Simulation summary

When a Ga atom (bonded to 4 O; 3.43 Å from the defect) at interstitial H (charge -1; as H on metal; nearest metals Ga at 1.6 Å, Zn at 1.9 Å, Zn at 3.1 Å, In at 3.2 Å and In at 3.3 Å) in amorphous phase of In-Ga-Zn-O with 2:1:3 cation stoichiometry is calculated with r2SCAN (remark: such values missed their lab check; a learned potential made the glass; usually not the lowest form at this charge; includes a lasting rearrangement of the glass), the quadrupole coupling C_Q of ⁷¹Ga is 7.8 MHz and the field-gradient asymmetry η is 0.41.
When a Ga atom (neighbours O at 1.80, 1.83 and 1.93 Å; H at 1.62 Å; nearest metal Ga at 3.08 Å; 1.62 Å from the defect) at an O vacancy holding one H (charge +1; as H on metal; the missing O was bonded to 1 In, 2 Ga and 1 Zn; nearest metals Ga at 1.8 Å, Zn at 2.1 Å, Ga at 2.3 Å, In at 2.4 Å and Ga at 3.5 Å) in amorphous phase of In-Ga-Zn-O with 1:4:1 cation stoichiometry is calculated with HSE06 on r2SCAN geometries (remark: such values missed their lab check; a learned potential made the glass), the quadrupole coupling C_Q of ⁷¹Ga is 18.9 MHz and the field-gradient asymmetry η is 0.71.
We ran r2SCAN on a Ga atom (bonded to 4 O; 3.89 Å from the defect) at interstitial H (charge -1; as H on metal; nearest metals In at 1.8 Å, In at 2.2 Å, Ga at 3.0 Å, Zn at 3.6 Å and In at 3.7 Å) in amorphous phase of In-Ga-Zn-O with 3:2:1 cation stoichiometry (remark: such values missed their lab check; a learned potential made the glass; usually not the lowest form at this charge; includes a lasting rearrangement of the glass) and found that its quadrupole coupling C_Q of ⁷¹Ga is 23.4 MHz and its field-gradient asymmetry η is 0.36.
We ran HSE06 on r2SCAN geometries on a Ga atom (bonded to 5 O; 3.47 Å from the defect) at an O vacancy holding two H (charge +2; as one H on metal and a hydroxyl; the missing O was bonded to 4 Zn; nearest metals Zn at 1.8 Å, Zn at 2.1 Å, Zn at 2.7 Å, Zn at 2.9 Å and Ga at 3.5 Å) in amorphous phase of In-Ga-Zn-O with 1:3:6 cation stoichiometry (remark: such values missed their lab check; a learned potential made the glass) and found that its quadrupole coupling C_Q of ⁷¹Ga is 9.5 MHz.